Calculated properties

clean molybdenum (110) versus OH-terminated amorphous TiO2 (4.1 OH/nm²), initial uptake of MoF6 with no inhibitor, 10 Pa precursor partial pressure by transition-state theory on rev-vdW-DF2//r2SCAN+rVV10 (no better than guessing on published processes) (remark: this method missed its lab check on sticking probabilities; first steps on ideal surfaces, not a film's selectivity; one patch of a glass that a learned potential made; this approach missed its lab check on selectivity; uptake on Mo(110) may be too high; uptake on TiO2 may be too high) → log10 of the uptake rate ratio of Mo(110) to TiO2 at 250 °C 4.3, log10 of the uptake rate ratio of Mo(110) to TiO2 at 400 °C 4.2, log10 of the uptake rate ratio of Mo(110) to TiO2 at 550 °C 4.1